When the complex formed by vanadium at the Si position and Mg at the Si position in 4H-SiC (space group P63mc, hexagonal) (4H polytype, charge +1, spin 1, on the hexagonal site of Si and the quasi-cubic site of Si, about Cs symmetry, nucleus: V with 4 C at 1.82 to 1.97 Å, part of the defect, 3.82 Å from the atom with the most spin) is calculated with PBEsol on HSE06 geometries (remark: transition-metal guests' couplings missed their lab check), the isotropic ⁵¹V hyperfine coupling a is 1.74 MHz and the axial ⁵¹V hyperfine coupling b (A∥ = a + 2b) is 0.23 MHz. We ran r2SCAN on HSE06 geometries on a vanadium interstitial in Ge (at the measured lattice, charge +1, spin 2, about Td symmetry, nucleus: V with 10 Ge at 2.57 to 2.87 Å, part of the defect and with the most spin) (remark: transition-metal guests' couplings missed their lab check; a mean over unlike nuclei or directions; the orbital term is left out, and may be large) and found that its isotropic ⁵¹V hyperfine coupling a is -20.5 MHz and its axial ⁵¹V hyperfine coupling b (A∥ = a + 2b) is 0.00 MHz.